Simulation summary

transition-state theory on ωB97M-V//PBE0-D3(BJ) predicts that the gas-phase reaction Co(MeCp)(cod) + H2 → CoH(cod) + MeCpH (cod: 1,5-cyclooctadiene) (remark: not checked against measurements; spin-contaminated; the products need a change of spin; oxidative addition wasn't searched) has a log10 of the reaction frequency per molecule (s⁻¹) in 100 Pa of co-reactant at 200 °C of -20.7, a log10 of the reaction frequency per molecule (s⁻¹) in 100 Pa of co-reactant at 300 °C of -16.3 and a log10 of the reaction frequency per molecule (s⁻¹) in 100 Pa of co-reactant at 400 °C of -13.2.
transition-state theory on PBE0-D3(BJ) predicts that the gas-phase reaction NbI5 + H2O → NbI4(OH) + HI (remark: not checked against measurements; the barrier from the reactants' complex may be much higher) has a log10 of the reaction frequency per molecule (s⁻¹) in 100 Pa of co-reactant at 200 °C of -0.3, a log10 of the reaction frequency per molecule (s⁻¹) in 100 Pa of co-reactant at 300 °C of 0.2 and a log10 of the reaction frequency per molecule (s⁻¹) in 100 Pa of co-reactant at 400 °C of 0.5.
transition-state theory on r²SCAN-D4//PBE0-D3(BJ) predicts that the gas-phase reaction Ga(OEt)3 + NH3 → Ga(NH2)(OEt)2 + EtOH (remark: not checked against measurements; the saddle lies below the separated products; the reactants first form a complex; the barrier from the reactants' complex may be much higher) has a log10 of the reaction frequency per molecule (s⁻¹) in 100 Pa of co-reactant at 200 °C of 5.7, a log10 of the reaction frequency per molecule (s⁻¹) in 100 Pa of co-reactant at 300 °C of 5.1 and a log10 of the reaction frequency per molecule (s⁻¹) in 100 Pa of co-reactant at 400 °C of 4.8.
transition-state theory on CCSD(T)//PBE0-D3(BJ) gives the gas-phase reaction BF3 + H2S → BF2(SH) + HF (remark: not checked against measurements; the barrier from the reactants' complex may be much higher) a log10 of the reaction frequency per molecule (s⁻¹) in 100 Pa of co-reactant at 200 °C of -12.0, a log10 of the reaction frequency per molecule (s⁻¹) in 100 Pa of co-reactant at 300 °C of -9.4 and a log10 of the reaction frequency per molecule (s⁻¹) in 100 Pa of co-reactant at 400 °C of -7.5.
transition-state theory on ωB97M(2)//PBE0-D3(BJ) predicts that the gas-phase reaction SiH2(NHtBu)2 + HF → SiH2F(NHtBu) + tBuNH2 (remark: not checked against measurements; the barrier from the reactants' complex may be much higher) has a log10 of the reaction frequency per molecule (s⁻¹) in 100 Pa of co-reactant at 200 °C of 1.5, a log10 of the reaction frequency per molecule (s⁻¹) in 100 Pa of co-reactant at 300 °C of 1.6 and a log10 of the reaction frequency per molecule (s⁻¹) in 100 Pa of co-reactant at 400 °C of 1.7.
transition-state theory on ωB97M(2)//PBE0-D3(BJ) predicts that the gas-phase reaction ZrCp2Me2 + HF → ZrCpMe2F + CpH (remark: not checked against measurements; the barrier from the reactants' complex may be much higher) has a log10 of the reaction frequency per molecule (s⁻¹) in 100 Pa of co-reactant at 200 °C of -5.5, a log10 of the reaction frequency per molecule (s⁻¹) in 100 Pa of co-reactant at 300 °C of -3.9 and a log10 of the reaction frequency per molecule (s⁻¹) in 100 Pa of co-reactant at 400 °C of -2.9.
transition-state theory on CCSD(T)//PBE0-D3(BJ) predicts that the gas-phase reaction TiCp(NMe2)3 + H2 → TiH(NMe2)3 + CpH (remark: not checked against measurements) has a log10 of the reaction frequency per molecule (s⁻¹) in 100 Pa of co-reactant at 200 °C of -18.8, a log10 of the reaction frequency per molecule (s⁻¹) in 100 Pa of co-reactant at 300 °C of -14.8 and a log10 of the reaction frequency per molecule (s⁻¹) in 100 Pa of co-reactant at 400 °C of -12.0.
transition-state theory on ωB97M-V//PBE0-D3(BJ) gives the gas-phase reaction RhCp(cod) + NH3 → Rh(NH2)(cod) + CpH (cod: 1,5-cyclooctadiene) (remark: not checked against measurements; the saddle lies below the separated products; the barrier from the reactants' complex may be much higher) a log10 of the reaction frequency per molecule (s⁻¹) in 100 Pa of co-reactant at 200 °C of -15.5, a log10 of the reaction frequency per molecule (s⁻¹) in 100 Pa of co-reactant at 300 °C of -12.4 and a log10 of the reaction frequency per molecule (s⁻¹) in 100 Pa of co-reactant at 400 °C of -10.2.
transition-state theory on ωB97M(2)//PBE0-D3(BJ) gives the gas-phase reaction In(OMe)3 + H2S → In(OMe)2(SH) + MeOH (remark: not checked against measurements; the reactants first form a complex; the barrier from the reactants' complex may be much higher) a log10 of the reaction frequency per molecule (s⁻¹) in 100 Pa of co-reactant at 300 °C of 6.1 and a log10 of the reaction frequency per molecule (s⁻¹) in 100 Pa of co-reactant at 400 °C of 5.6.
transition-state theory on r²SCAN-D4//PBE0-D3(BJ) predicts that the gas-phase reaction WEt6 + H2O → WEt5(OH) + C2H6 (remark: not checked against measurements; the barrier from the reactants' complex may be much higher) has a log10 of the reaction frequency per molecule (s⁻¹) in 100 Pa of co-reactant at 200 °C of -2.5, a log10 of the reaction frequency per molecule (s⁻¹) in 100 Pa of co-reactant at 300 °C of -1.7 and a log10 of the reaction frequency per molecule (s⁻¹) in 100 Pa of co-reactant at 400 °C of -1.1.
transition-state theory on CCSD(T)//PBE0-D3(BJ) gives the gas-phase reaction Bi(NEtMe)3 + H2O → Bi(NEtMe)2(OH) + HNEtMe (remark: not checked against measurements; the barrier from the reactants' complex may be much higher) a log10 of the reaction frequency per molecule (s⁻¹) in 100 Pa of co-reactant at 200 °C of 1.3, a log10 of the reaction frequency per molecule (s⁻¹) in 100 Pa of co-reactant at 300 °C of 1.5 and a log10 of the reaction frequency per molecule (s⁻¹) in 100 Pa of co-reactant at 400 °C of 1.6.
transition-state theory on ωB97M-V//PBE0-D3(BJ) gives the gas-phase reaction Rh(allyl)(cod) + NH3 → Rh(NH2)(cod) + propene (cod: 1,5-cyclooctadiene) (remark: not checked against measurements; the saddle lies below the separated products; the barrier from the reactants' complex may be much higher) a log10 of the reaction frequency per molecule (s⁻¹) in 100 Pa of co-reactant at 200 °C of -7.2, a log10 of the reaction frequency per molecule (s⁻¹) in 100 Pa of co-reactant at 300 °C of -5.6 and a log10 of the reaction frequency per molecule (s⁻¹) in 100 Pa of co-reactant at 400 °C of -4.4.
transition-state theory on CCSD(T)//PBE0-D3(BJ) predicts that the gas-phase reaction WF6 + H2 → WHF5 + HF (remark: not checked against measurements) has a log10 of the reaction frequency per molecule (s⁻¹) in 100 Pa of co-reactant at 200 °C of -17.0, a log10 of the reaction frequency per molecule (s⁻¹) in 100 Pa of co-reactant at 300 °C of -13.2 and a log10 of the reaction frequency per molecule (s⁻¹) in 100 Pa of co-reactant at 400 °C of -10.6.
transition-state theory on CCSD(T)//PBE0-D3(BJ) gives the gas-phase reaction SiH3(NMe2) + NH3 → SiH2(NH2)(NMe2) + H2 (remark: not checked against measurements; the barrier from the reactants' complex may be much higher) a log10 of the reaction frequency per molecule (s⁻¹) in 100 Pa of co-reactant at 200 °C of -15.2, a log10 of the reaction frequency per molecule (s⁻¹) in 100 Pa of co-reactant at 300 °C of -12.2 and a log10 of the reaction frequency per molecule (s⁻¹) in 100 Pa of co-reactant at 400 °C of -10.0.
transition-state theory on ωB97M(2)//PBE0-D3(BJ) gives the gas-phase reaction VO(OiPr)3 + HF → VOF(OiPr)2 + iPrOH (remark: not checked against measurements; the barrier from the reactants' complex may be much higher) a log10 of the reaction frequency per molecule (s⁻¹) in 100 Pa of co-reactant at 200 °C of 2.3, a log10 of the reaction frequency per molecule (s⁻¹) in 100 Pa of co-reactant at 300 °C of 2.4 and a log10 of the reaction frequency per molecule (s⁻¹) in 100 Pa of co-reactant at 400 °C of 2.5.
transition-state theory on PBE0-D3(BJ) gives the gas-phase reaction MoCpEt(CO)3 + SiH4 → MoCpH(CO)3 + SiH3Et (remark: not checked against measurements; oxidative addition wasn't searched) a log10 of the reaction frequency per molecule (s⁻¹) in 100 Pa of co-reactant at 200 °C of -25.9, a log10 of the reaction frequency per molecule (s⁻¹) in 100 Pa of co-reactant at 300 °C of -20.9 and a log10 of the reaction frequency per molecule (s⁻¹) in 100 Pa of co-reactant at 400 °C of -17.4.
transition-state theory on ωB97M-V//PBE0-D3(BJ) predicts that the gas-phase reaction SiMe2Cl2 + HF → SiMe2FCl + HCl (remark: not checked against measurements; the barrier from the reactants' complex may be much higher) has a log10 of the reaction frequency per molecule (s⁻¹) in 100 Pa of co-reactant at 200 °C of -9.1, a log10 of the reaction frequency per molecule (s⁻¹) in 100 Pa of co-reactant at 300 °C of -7.0 and a log10 of the reaction frequency per molecule (s⁻¹) in 100 Pa of co-reactant at 400 °C of -5.6.
transition-state theory on PBE0-D3(BJ) gives the gas-phase reaction BH3 + NH3 → BH2(NH2) + H2 (remark: not checked against measurements; the barrier from the reactants' complex may be much higher) a log10 of the reaction frequency per molecule (s⁻¹) in 100 Pa of co-reactant at 200 °C of 2.2, a log10 of the reaction frequency per molecule (s⁻¹) in 100 Pa of co-reactant at 300 °C of 2.4 and a log10 of the reaction frequency per molecule (s⁻¹) in 100 Pa of co-reactant at 400 °C of 2.5.
transition-state theory on ωB97M-V//PBE0-D3(BJ) predicts that the gas-phase reaction ZrF4 + H2O → ZrF3(OH) + HF (remark: not checked against measurements; the saddle lies below the separated products; the barrier from the reactants' complex may be much higher) has a log10 of the reaction frequency per molecule (s⁻¹) in 100 Pa of co-reactant at 200 °C of 2.5, a log10 of the reaction frequency per molecule (s⁻¹) in 100 Pa of co-reactant at 300 °C of 2.6 and a log10 of the reaction frequency per molecule (s⁻¹) in 100 Pa of co-reactant at 400 °C of 2.8.
transition-state theory on CCSD(T)//PBE0-D3(BJ) gives the gas-phase reaction YCp3 + H2O → YCp2(OH) + CpH (remark: not checked against measurements; the saddle lies below the separated products; the barrier from the reactants' complex may be much higher) a log10 of the reaction frequency per molecule (s⁻¹) in 100 Pa of co-reactant at 200 °C of 0.9, a log10 of the reaction frequency per molecule (s⁻¹) in 100 Pa of co-reactant at 300 °C of 1.3 and a log10 of the reaction frequency per molecule (s⁻¹) in 100 Pa of co-reactant at 400 °C of 1.6.
transition-state theory on r²SCAN-D4//PBE0-D3(BJ) predicts that the gas-phase reaction Hf(NEtMe)4 + H2O → Hf(NEtMe)3(OH) + HNEtMe (remark: not checked against measurements; the reactants first form a complex; the barrier from the reactants' complex may be much higher) has a log10 of the reaction frequency per molecule (s⁻¹) in 100 Pa of co-reactant at 200 °C of 4.5, a log10 of the reaction frequency per molecule (s⁻¹) in 100 Pa of co-reactant at 300 °C of 4.0 and a log10 of the reaction frequency per molecule (s⁻¹) in 100 Pa of co-reactant at 400 °C of 3.8.
transition-state theory on ωB97M-V//PBE0-D3(BJ) predicts that the gas-phase reaction Zn(OtBu)2 + NH3 → Zn(NH2)(OtBu) + tBuOH (remark: not checked against measurements; the saddle lies below the separated products; the reactants first form a complex; the barrier from the reactants' complex may be much higher) has a log10 of the reaction frequency per molecule (s⁻¹) in 100 Pa of co-reactant at 200 °C of 2.1, a log10 of the reaction frequency per molecule (s⁻¹) in 100 Pa of co-reactant at 300 °C of 2.1 and a log10 of the reaction frequency per molecule (s⁻¹) in 100 Pa of co-reactant at 400 °C of 2.1.
transition-state theory on r²SCAN-D4//PBE0-D3(BJ) gives the gas-phase reaction Y(dmap)3 + H2O → Y(OH)(dmap)2 + Hdmap (dmap: 1-dimethylamino-2-propoxo) (remark: not checked against measurements; the saddle lies below the separated products; the reactants first form a complex; the barrier from the reactants' complex may be much higher) a log10 of the reaction frequency per molecule (s⁻¹) in 100 Pa of co-reactant at 200 °C of 5.5, a log10 of the reaction frequency per molecule (s⁻¹) in 100 Pa of co-reactant at 300 °C of 6.3 and a log10 of the reaction frequency per molecule (s⁻¹) in 100 Pa of co-reactant at 400 °C of 6.3.
transition-state theory on PBE0-D3(BJ) gives the gas-phase reaction Rh(Me-amd)(CO)2 + NH3 → Rh(NH2)(CO)2 + HMe-amd (Me-amd: N,N'-dimethylacetamidinato) (remark: not checked against measurements; the saddle lies below the separated products; the reactants first form a complex; the barrier from the reactants' complex may be much higher) a log10 of the reaction frequency per molecule (s⁻¹) in 100 Pa of co-reactant at 200 °C of -5.4, a log10 of the reaction frequency per molecule (s⁻¹) in 100 Pa of co-reactant at 300 °C of -2.9 and a log10 of the reaction frequency per molecule (s⁻¹) in 100 Pa of co-reactant at 400 °C of -1.1.
transition-state theory on CCSD(T)//PBE0-D3(BJ) predicts that the gas-phase reaction CuCp2 + H2O → CuCp(OH) + CpH (remark: not checked against measurements; the saddle lies below the separated products; a large T1 diagnostic; the program warned about an electronic state; the barrier from the reactants' complex may be much higher) has a log10 of the reaction frequency per molecule (s⁻¹) in 100 Pa of co-reactant at 200 °C of -4.8, a log10 of the reaction frequency per molecule (s⁻¹) in 100 Pa of co-reactant at 300 °C of -3.5 and a log10 of the reaction frequency per molecule (s⁻¹) in 100 Pa of co-reactant at 400 °C of -2.6.
transition-state theory on CCSD(T)//PBE0-D3(BJ) predicts that the gas-phase reaction GaH3 + H2O → GaH2(OH) + H2 (remark: not checked against measurements; the barrier from the reactants' complex may be much higher) has a log10 of the reaction frequency per molecule (s⁻¹) in 100 Pa of co-reactant at 200 °C of -2.0, a log10 of the reaction frequency per molecule (s⁻¹) in 100 Pa of co-reactant at 300 °C of -1.0 and a log10 of the reaction frequency per molecule (s⁻¹) in 100 Pa of co-reactant at 400 °C of -0.3.
transition-state theory on CCSD(T)//PBE0-D3(BJ) predicts that the gas-phase reaction Ir(Me-amd)(chd) + H2 → IrH(chd) + HMe-amd (Me-amd: N,N'-dimethylacetamidinato, chd: 1,3-cyclohexadiene) (remark: not checked against measurements; the saddle lies below the separated products; oxidative addition wasn't searched) has a log10 of the reaction frequency per molecule (s⁻¹) in 100 Pa of co-reactant at 200 °C of -5.9, a log10 of the reaction frequency per molecule (s⁻¹) in 100 Pa of co-reactant at 300 °C of -3.0 and a log10 of the reaction frequency per molecule (s⁻¹) in 100 Pa of co-reactant at 400 °C of -1.5.
transition-state theory on PBE0-D3(BJ) predicts that the gas-phase reaction P(OMe)3 + NH3 → P(NH2)(OMe)2 + MeOH (remark: not checked against measurements; the barrier from the reactants' complex may be much higher) has a log10 of the reaction frequency per molecule (s⁻¹) in 100 Pa of co-reactant at 200 °C of -18.7, a log10 of the reaction frequency per molecule (s⁻¹) in 100 Pa of co-reactant at 300 °C of -15.1 and a log10 of the reaction frequency per molecule (s⁻¹) in 100 Pa of co-reactant at 400 °C of -12.5.
transition-state theory on ωB97M-V//PBE0-D3(BJ) predicts that the gas-phase reaction Si(NEtMe)4 + HF → SiF(NEtMe)3 + HNEtMe (remark: not checked against measurements; the barrier from the reactants' complex may be much higher) has a log10 of the reaction frequency per molecule (s⁻¹) in 100 Pa of co-reactant at 200 °C of -2.0, a log10 of the reaction frequency per molecule (s⁻¹) in 100 Pa of co-reactant at 300 °C of -1.4 and a log10 of the reaction frequency per molecule (s⁻¹) in 100 Pa of co-reactant at 400 °C of -0.9.
transition-state theory on PBE0-D3(BJ) predicts that the gas-phase reaction ScEt3 + NH3 → ScEt2(NH2) + C2H6 (remark: not checked against measurements; the reactants first form a complex; the barrier from the reactants' complex may be much higher; at the collision or kT/h limit) has a log10 of the reaction frequency per molecule (s⁻¹) in 100 Pa of co-reactant at 200 °C of 7.0.
transition-state theory on PBE0-D3(BJ) predicts that the gas-phase reaction PH2(tBu) + HF → PH(tBu)F + H2 (remark: not checked against measurements; the barrier from the reactants' complex may be much higher) has a log10 of the reaction frequency per molecule (s⁻¹) in 100 Pa of co-reactant at 200 °C of -22.5, a log10 of the reaction frequency per molecule (s⁻¹) in 100 Pa of co-reactant at 300 °C of -18.0 and a log10 of the reaction frequency per molecule (s⁻¹) in 100 Pa of co-reactant at 400 °C of -14.9.
transition-state theory on ωB97M-V//PBE0-D3(BJ) gives the gas-phase reaction Al(iBu)3 + HF → Al(iBu)2F + isobutane (remark: not checked against measurements; the reactants first form a complex; the barrier from the reactants' complex may be much higher) a log10 of the reaction frequency per molecule (s⁻¹) in 100 Pa of co-reactant at 200 °C of 5.6, a log10 of the reaction frequency per molecule (s⁻¹) in 100 Pa of co-reactant at 300 °C of 5.1 and a log10 of the reaction frequency per molecule (s⁻¹) in 100 Pa of co-reactant at 400 °C of 4.8.